- Ta6Nb3Te2S3 (space group No. 11): r²SCAN Te 5p PDOS per atom integrated over occupied states 4.2, centroid of the occupied Te 5p PDOS (E_F = 0) -4.03 eV, S 3p PDOS per atom integrated over occupied states 4.3, centroid of the occupied S 3p PDOS (E_F = 0) -5.94 eV
- La2NbIr4Ge3 (space group P-4m2): r²SCAN shortest Ir–Ge bond length 2.51 angstrom, shortest Nb–Ir bond length 2.57 angstrom, shortest La–Ge bond length 3.25 angstrom
- Sr3BiN (space group P63/mmc): r2SCAN+rVV10 11 component of the elastic stiffness tensor in Voigt notation 74.4 GPa, 12 component of the elastic stiffness tensor in Voigt notation 16.4 GPa, 13 component of the elastic stiffness tensor in Voigt notation 7.3 GPa, 33 component of the elastic stiffness tensor in Voigt notation 99.9 GPa, 44 component of the elastic stiffness tensor in Voigt notation 6.8 GPa
- TlCuHg2F8 (space group No. 2): r2SCAN+U shortest Cu–F bond length 1.90 angstrom, shortest Hg–F bond length 2.26 angstrom, shortest Tl–F bond length 2.31 angstrom